Computed values

β-Si$_{3}$N$_{4}$, substitutional carbon impurity at the nitrogen site paired with a hydrogen interstitial defect, charge -1, spin 1/2, on the N site with 3 Si at a mean 1.74 Å, about Cs symmetry, nucleus: N with 3 Si at 1.70 to 1.73 Å, 1.73 Å from the atom with the most spin | PBEsol on HSE06 geometries (remark: this charge is never the stable one) | isotropic hyperfine parameter A$_{iso}$ of ¹⁴N 49.8 MHz | dipolar hyperfine coupling T of ¹⁴N (A∥ = A$_{iso}$ + 2T) 2.03 MHz | e²Qq/h (¹⁴N) -1.68 MHz | local spin population from Voronoi analysis 0.067 electrons